When an interstitial rhodium atom in baddeleyite-type HfO2 (total magnetic moment 0 μB for q = +1 and 1 μB for q = 0) is calculated with HISS (remark: one charge is never the lowest (negative U); a lower electronic state was found; the host also self-traps holes; such values missed their lab check), the PL band width W(0 K) for hole capture by the 0 state is 0.55 eV. When a bismuth substitutional on silicon in beta-Si3N4 (net spin moment: 1 μB for charge 0, 0 μB for charge -1, metastable defect configuration for charge -1) is calculated with DD-r2SCAN (remark: one charge is never the lowest (negative U); such values missed their lab check), the full width at half maximum of the emission band at 0 K for electron capture at charge 0 is 0.45 eV and the PL band width W(0 K) for hole capture by the -1 state is 0.48 eV.